SrAl$_2$TiO$_6$ [R32, #155] | rigid-ion Morse (force field) | V/N: 11 Å³ per atom